formula; space group; case; functional; remark; result; experiment
Sn2Ta2SSe7; P3m1; (0001) biaxial strain, ε = +1.6%; DFT-LDA; -; density of states N(E) averaged over approximately EF ± 0.4 eV 0.376 states/eV per atom; -
W2VSnSe8; P3m1; at the lattice parameters of W2VSnS8; rMS-RPBEl; -; density of states N(E) averaged over approximately EF ± 0.4 eV 0.423 states/eV per atom; -
PbTaO3; Pm-3m; -; AM05; -; density of states N(E) averaged over approximately EF ± 0.4 eV 0.390 states/eV per atom; -
HfPt4Se7Te3; P3m1; -; OFR2; -; density of states N(E) averaged over approximately EF ± 0.4 eV 0.281 states/eV per atom; -
Si9C7; P3m1; at 4 gigapascals; rev-vdW-DF2; -; density of states N(E) averaged over approximately EF ± 0.4 eV 0.203 states/eV per atom; -
CrMoP2; P-6m2; ordering with P-6m2 symmetry, 19% of pairs unlike; vdW-DF-cx; -; density of states N(E) averaged over approximately EF ± 0.4 eV 0.553 states/eV per atom; -
Co3PtNi2; I41/amd; +2.4% biaxial strain in the (001) plane, other dimensions held; r2SCAN meta-GGA; -; "density of states N(E) averaged over approximately EF ± 0.4 eV 0.852 states/eV per atom; spin polarisation in the vicinity of the Fermi level -69.65 %; maximum local spin moment 2.027 Bohr magnetons"; -
FePdSb; P4/nmm; magnetic configuration: parallel; HSE06 hybrid DFT; -; "density of states N(E) averaged over approximately EF ± 0.4 eV 0.382 states/eV per atom; spin polarisation in the vicinity of the Fermi level -29.56 %; maximum local spin moment 3.276 Bohr magnetons"; -
Y2C3; I-43d; at 8 GPa; r2SCAN meta-GGA; -; density of states N(E) averaged over approximately EF ± 0.4 eV 0.333 states/eV per atom; -
CaYCo; Cmcm; ferromagnetically ordered; DFT (PBEsol); -; "density of states N(E) averaged over approximately EF ± 0.4 eV 1.205 states/eV per atom; spin polarisation in the vicinity of the Fermi level -10.91 %; maximum local spin moment 0.268 Bohr magnetons"; -
UPd2Ge2; I4/mmm; -; PBEsol+SOC; -; "density of states N(E) averaged over approximately EF ± 0.4 eV 1.464 states/eV per atom; maximum local spin moment 1.757 Bohr magnetons; highest atom-resolved orbital moment mL in absolute value 2.689 Bohr magnetons"; ordered moment = 2 μB (ThCr2Si2 type, for U)
Hf3Zr2NbN6; P3m1; -; HSE06 hybrid DFT; -; density of states N(E) averaged over approximately EF ± 0.4 eV 0.222 states/eV per atom; -
Ba3EuTi4O10; I4/mmm; -; r2SCAN+SOC; -; "density of states N(E) averaged over approximately EF ± 0.4 eV 0.532 states/eV per atom; maximum local spin moment 6.466 Bohr magnetons; highest atom-resolved orbital moment mL in absolute value 0.211 Bohr magnetons"; -
Co2RuNiCu3; Amm2; -; vdW-DF2; -; "density of states N(E) averaged over approximately EF ± 0.4 eV 1.156 states/eV per atom; spin polarisation in the vicinity of the Fermi level -2.63 %; maximum local spin moment 1.213 Bohr magnetons"; -
Ni12AlSb3; P4/mmm; at the lattice parameters of Ni12AlAs3; DFT (PBEsol); -; "density of states N(E) averaged over approximately EF ± 0.4 eV 0.587 states/eV per atom; Hill-averaged shear modulus GH 119.5 GPa; Hill-averaged Young's modulus 316.0 GPa; elastic stiffness c11 422.4 GPa; elastic stiffness c12 236.4 GPa; elastic stiffness c13 235.9 GPa"; -
NbTa3Co7Cu; P3m1; -; r2SCAN meta-GGA; -; "density of states N(E) averaged over approximately EF ± 0.4 eV 1.071 states/eV per atom; spin polarisation in the vicinity of the Fermi level -1.43 %; maximum local spin moment 1.482 Bohr magnetons"; -
V2Ta3Nb2C7; R3m; +1.6% uniaxial strain along [0001]; r2SCAN meta-GGA; -; "density of states N(E) averaged over approximately EF ± 0.4 eV 0.396 states/eV per atom; E_strain 3.860 meV/atom; uniaxial stress (tension positive) 7.269 GPa"; -
GaAl2N2As; P3m1; (10-10) biaxial strain, ε = +1.5%; r2SCAN meta-GGA; -; "density of states N(E) averaged over approximately EF ± 0.4 eV 0.117 states/eV per atom; E_strain 4.371 meV/atom; direction-averaged in-plane stress σip (positive for tension) 3.676 GPa"; -
CaCrCoC2; I-4m2; magnetic configuration: parallel; r2SCAN meta-GGA; -; "density of states N(E) averaged over approximately EF ± 0.4 eV 0.422 states/eV per atom; spin polarisation in the vicinity of the Fermi level -4.77 %"; -
Ni6Mn5Fe; C2/m; -; r2SCAN meta-GGA; doubtful: it relaxed to a cell whose proportions differ from the given one's by over 8%; "density of states N(E) averaged over approximately EF ± 0.4 eV 0.516 states/eV per atom; spin polarisation in the vicinity of the Fermi level -42.53 %; maximum local spin moment 3.763 Bohr magnetons"; -
Ag10Au2In3Ga; Pmmm; on the lattice of Ag10Au2In3Bi; DFT (PBEsol); doubtful; density of states N(E) averaged over approximately EF ± 0.4 eV 0.362 states/eV per atom; -
HfNi6Ge6; P6/mmm; +1.5% biaxial (0001) strain at constant perpendicular cell length; r2SCAN meta-GGA; -; "density of states N(E) averaged over approximately EF ± 0.4 eV 0.559 states/eV per atom; E_strain 6.381 meV/atom; direction-averaged in-plane stress σip (positive for tension) 4.961 GPa"; -
Ga3Se3S; R-3m; -; TM; -; density of states N(E) averaged over approximately EF ± 0.4 eV 0.265 states/eV per atom; -
LiIn3; Pm-3m; -; HSE06 hybrid DFT; -; density of states N(E) averaged over approximately EF ± 0.4 eV 0.322 states/eV per atom; -